DFT results

We ran r²SCAN+rVV10 on α-quartz SiO2(10-10) with 7.6 vicinal silanols per nm², after replacing 0.8 OH per nm² by F (1.31 nm² cell) (remark: from a provisional projection) and found that its ⟨ICOHP⟩ of F–Si bonds, added F bound to 1 Si is -8.73 eV and its average covalent bond order ICOBI between F and Si for newly added F bonded to 1 Si is 0.63.
When reconstructed amorphous Si3N4 containing F and NH, after uptake of 5.2 HF per nm² (1.16 nm² cell) is calculated with r²SCAN+rVV10 (remark: a rebuilt layer, which a real surface needn't reach; from a provisional projection; one patch of a glass that a learned potential made), the ⟨ICOHP⟩ of F–Si bonds, added F bound to 1 Si is -8.33 eV and the average covalent bond order ICOBI between F and Si for newly added F bonded to 1 Si is 0.61.